Computed values

aluminum nitride, zirconium-on-aluminum substitution next to hydrogen in an interstitial position (Zr_Al–H_i), defect charge 0, Cs point symmetry
functional: RPBE at r²SCAN's lattice
mean distance from H to 2 Al neighbours (for the defect's H): 1.818 Å